TaVRuAl (F-43m), neutral vanadium-on-Ru antisite, simulation box of 32 atoms by PBEsol+DMFT -> largest local d moment surviving at long times in the paramagnet 2.206 μB, largest instantaneous d-shell magnetic moment 2.677 μB